Task: estimate the LDA result for Gd,Ta co-doped antipolar orthorhombic Pbca ZrO2 with 12.5% Gd and 12.5% Ta on the cation sites (zero stress, one Zr24Gd4Ta4O64 special quasirandom structure (SQS)) (remark: not checked against measurements).
Answer: energy above the polar orthorhombic phase (Pca2_1) -11.1 meV per formula unit

Q: What does transition-state theory on ωB97M-V//r2SCAN+rVV10 give for the reaction O-[C4H12NSi]* + Hf(NMe2)4 → O-Hf(NMe2)3* + [C4H12NSi]NMe2 (Hf(NMe2)4 = tetrakis(dimethylamido)hafnium) at a full inhibitor layer of bis(dimethylamino)dimethylsilane (bound by SiMe2(NMe2)2 + H* → SiC4H12N* + C2H7N; 0.7 per nm²) on methylated amorphous SiO2 (a model of SiOCH), with 2.8 Si-CH3 and 1.4 OH per nm² (1.45 nm² cell, gas at 10 Pa) (remark: not checked against measurements; one patch of a glass that a learned potential made; the slab may have a lower form; with estimated vibrations)?
A: The log10 of the first-order rate constant for reaction of the adsorbed species, in s⁻¹, at 250 °C is -9.6.

Task: estimate the PBE0-D4//rev-vdW-DF2 result for solid Zn(tmeda)(C8H4F3O2S)2 (C8H4F3O2S has SMILES O=C(C=C([O-])C(F)(F)F)c1cccs1) (molecular crystal, space group P21/c, 4 formula units per primitive cell) (remark: the same calculation in rev-vdW-DF2 missed its lab check on differences between like compounds).
Answer: ΔE_sub (static, no vibrations) 143.2 kJ/mol, sublimation enthalpy ΔH_sub at 298 K 137.9 kJ/mol and change in D4 dispersion energy on sublimation (static, gas minus crystal) 137.5 kJ/mol

Q: What does HSE06 give for wurtzite Al0.67Sc0.33N alloyed with Y at 16.7% of the cation sites (fully relaxed, single Al24Sc16Y8N48 SQS, single domain) (remark: not checked against measurements)?
A: The elastic tensor component C11 is 259 GPa, the elastic tensor component C12 is 147 GPa, the elastic tensor component C13 is 130 GPa, the elastic tensor component C33 is 165 GPa and the elastic tensor component C44 is 98 GPa.